When C19H14Cl2O2 (P-1, No. 2) is calculated with r2SCAN+rVV10, the theoretical min. direct gap is 3.66 eV. When Cs2EuSnCl6 (Fm-3m, No. 225) is calculated with DFT-HSE06, the theoretical min. direct gap is 2.84 eV and the theoretical band gap in the presence of spin-orbit coupling is 2.47 eV. When La4N2S3 (Pnnm, No. 58) is calculated with GW (G0W0 from r2SCAN), the theoretical min. direct gap is 2.59 eV, the quasiparticle residue at the top of the valence band is 0.75, the quasi-particle pole strength at the conduction band bottom is 0.80, the theoretical band gap in the presence of spin-orbit coupling is 2.01 eV and the theoretical Eg^dir (with SOC) is 2.58 eV. When Rb2TlInBr4 (P2/m, No. 10) is calculated with DFT-HSE06, the theoretical min. direct gap is 3.50 eV, the theoretical band gap in the presence of spin-orbit coupling is 3.33 eV and the theoretical Eg^dir (with SOC) is 3.39 eV. When olivine LiInGeO4 is calculated with DFT-HSE06, the theoretical min. direct gap is 4.26 eV and the theoretical band gap in the presence of spin-orbit coupling is 4.26 eV. When Rb2PbHg2Te4 (C2/m, No. 12) is calculated with DFT-HSE06, the theoretical min. direct gap is 1.44 eV, the theoretical band gap in the presence of spin-orbit coupling is 1.03 eV and the theoretical Eg^dir (with SOC) is 1.19 eV. When BaSc2(P2O7)2 (P-1, No. 2) is calculated with GW (G0W0 from r2SCAN), the theoretical min. direct gap is 8.78 eV, the quasiparticle residue at the top of the valence band is 0.80, the quasi-particle pole strength at the conduction band bottom is 0.87, the theoretical band gap in the presence of spin-orbit coupling is 8.74 eV and the theoretical Eg^dir (with SOC) is 8.78 eV. When C8H5Br3FNO (P-1, No. 2) is calculated with DFT-HSE06, the theoretical min. direct gap is 3.70 eV and the theoretical band gap in the presence of spin-orbit coupling is 3.66 eV.